DFT results

In4AlN3Sb2 (Cm) / DFT-PBEsol / average distance from the N site to its 4 nearest neighbors 2.106 angstrom
cubic barium zinc tungstate (Fm-3m), -1.2% strain applied along the [110] axis / DFT-PBEsol / softest optical mode frequency at q = 0 (negative if unstable) 95.64 cm^-1 / average ε∞ 4.998 / orientationally averaged refractive index in the long-wavelength limit 2.236
tetragonal HfZrSi2O8 (I-4) / PBEsol+U / harmonic average of the effective mass of holes over crystal directions 1.528 m0
antiperovskite Fe3GaC, spin-restricted / DFT-r2SCAN / calculated VBM–CBM gap 0.00 eV
Ag3Cd (Pnnm), -0.5% biaxial strain in the (100) plane / DFT-PBEsol / DOS within ~0.2 eV of EF 0.269 states/eV per atom / strain energy per atom 0.489 meV atom⁻¹ / average in-plane stress (σxx + σyy)/2 (tensile > 0) -0.770 GPa
YAl4N5 (R-3m) / DFT-PBEsol / volume per atom 9.5 A^3/atom
orthorhombic NbV2Si6 (C222) / revTPSS / DOS within ~0.2 eV of EF 0.505 states/eV per atom
trigonal Au3Mg2 (P-3m1) / SevenNet-0 (machine-learned potential) (remark: without LO-TO splitting) / ω_max(Γ) 235 cm^-1
monoclinic Ga2B2AsSb3 (Pm) / DFT-r2SCAN / ΔEf 0.26 eV per atom
rhombohedral IGZO (R3m), +2.4% strain applied along the [11-20] axis / DFT-PBE / calculated smallest valence-to-conduction band gap at the same k-point 1.033 eV; vs experiment: unstrained InGaZnO4 (R-3m): band gap 3.5 eV (single crystal)
tetragonal PZT 50/50 (P4mm), under biaxial strain of -3% in the (100) plane / rev-vdW-DF2 (remark: doubtful) / electron band mass 0.40 m0
HfZrN2Br2, 2D sheet, in-plane uniaxial ε = +3%, ⊥ shortest lattice translation / DFT-r2SCAN (remark: doubtful) / electron affinity χ 4.40 eV